First-principles data

## K2AlF6 (space group P-3m1)
DFT (PBEsol) results
average volume per atom: 14 Å3/atom